[transition-state theory on rev-vdW-DF2//r2SCAN+rVV10] H-terminated Si(111) (one H per surface Si atom), reaction Si-H* + ZrCl4 → Si-ZrCl3* + HCl (ligand exchange on a hydrogen-ended surface), periodic cell with a 1.15 nm² cross section (remark: not checked against measurements): common logarithm of the rate coefficient in s⁻¹ for reaction from the adsorbed state at T = 300 °C = -3.9, common logarithm of the rate coefficient in s⁻¹ for reaction from the adsorbed state at T = 400 °C = -1.5
[HISS] O_i in a-In-Ga-Zn-O (In:Ga:Zn = 1:3:2), site with a peroxide configuration at q = 0, O–Ga = 1.87 Å and O–Zn = 2.05 Å on one O, O–Zn = 2.07 Å and O–In = 2.14 Å on the other (remark: a learned potential made the glass; not checked against measurements, and a related check on crystals missed; one site in one model): (0/2-) transition level below the conduction band = 1.52 eV, (0/2-) transition level above the valence band = 2.32 eV
[B2GP-PLYP-D3(BJ)//ωB97X-D3(BJ)] gaseous HfF2(NH3), name: amminedifluorohafnium (remark: not checked against measurements): E(neutral) − E(anion) at the optimised anion geometry (weakly bound fragments) = 1.33 eV
[transition-state theory on optB88-vdW//r2SCAN+rVV10] bare TiN(100), reaction MoO2Br2 → MoO2Br* + Br* at a full inhibitor layer of acetylacetone (enol) (bound by Hacac → C5H7O2* + ½ H2; 3.4 per nm²), less one molecule per cell,, 1.78 nm² cell, gas at 10 Pa (remark: not checked against measurements; from a constrained structure, not a true saddle; the top may be a constrained point on the way into the layer; with estimated vibrations): log10 kr (reverse reaction, kr in s⁻¹) at 400 °C = -11.7, base-10 logarithm of the reactive sticking coefficient, 400 °C = 0.0
[r2SCAN+rVV10] clean ruthenium (0001) surface, reaction HfCp2Cl2 → Hf(C5H5)2Cl* + Cl* (HfCp2Cl2 = dichlorobis(cyclopentadienyl)hafnium) at a full inhibitor layer of acetic acid (bound by AcOH → C2H3O2* + ½ H2; 7.6 per nm²), less one molecule per cell,, lateral cell area: 1.57 nm² (remark: not checked against measurements; a product has no bond to the surface, and might desorb): ΔE_rxn (separated reactants → adsorbed products) = -0.20 eV
[DFT-PBEsol] α-cristobalite SiO2(101) surface with 4.9 single silanol groups per nm², band of the O-H stretch of weakly hydrogen-bonded OH bonded to Si (2 modes per cell) at the reacting site before the step Mo(CO)6 → Mo(CO)5* + CO, lateral cell size 1.6 nm² (remark: not checked against measurements; rough, from few k-points): sum of the two in-plane components of the infrared intensity per cell = 1000 km/mol
[CCSD(T)//PBE0-D3(BJ)] gas-phase reaction Y(nPr)3 → YH(nPr)2 + propene (remark: not checked against measurements; the saddle lies below the separated products): Δ‡H at 298 K (one step) = 69.4 kJ mol⁻¹
[DFT-PBEsol] Al3Sc (Pm-3m), randomly placed Al vacancies, 12.0 per 100 lattice sites, or 16% of the Al sites: RMS atomic displacement from lattice sites = 0.07 Å, largest principal strain against the perfect crystal at equal volume (in any cell, uncertain by up to 2 points) = 0.6 %